DFT results

[MACE-MPA-0 (machine-learned potential)] CaZrCo4Si4 in C2/m, (010) surface, 3.8 Å film: surface energy = 1.90 J/m²